* interstitial H near the interface of SiO2 on relaxed Si0.75Ge0.25(001), within amorphous SiO2, 5.8 Å off interface 2, attached to 1 O in charge state q = +1, to 1 Si in charge state q = -1: HISS (remark: one site in one model; one charge is only metastable; its depth differs with its charge; the same calculation in HSE06 missed its lab check) (+1/0) charge transition level above the VBM of Si0.75Ge0.25 1.31 eV
* a Si vacancy near the interface of pseudomorphic Si on Si0.75Ge0.25(001), 2.1 Å into the Si0.75Ge0.25 from interface 1, at a site bonded to 4 Si: HSE06 (remark: one site in one model; one charge is only metastable; a nearby site is lower; a lower state of another sort isn't counted; this method missed its lab check) (+2/+1) charge transition level above the VBM of Si0.75Ge0.25 -0.12 eV, distance below the Si0.75Ge0.25 CBM of the Fermi level at which charge states +2 and +1 have equal formation energy 1.13 eV, +2/+1 trap level above the silicon valence band edge 0.04 eV, thermodynamic transition level (+2/+1), energy below the conduction band minimum of Si 0.94 eV
* interstitial hydrogen near the interface of a HfO2/SiO2 stack on Si0.75Ge0.25(001) strained to the Si lattice, 0.1 Å into the Si0.75Ge0.25 from interface 1, the upper (001) face of Si0.75Ge0.25 against SiO2, bonded to 1 Ge + 1 Si at charge +1, bonded to 1 Si at charge -1: TASK (remark: one site in one model; the same calculation in HSE06 missed its lab check) (+1/0) charge transition level above the VBM of Si0.75Ge0.25 0.34 eV, (0/-1) charge transition level above the VBM of Si0.75Ge0.25 0.41 eV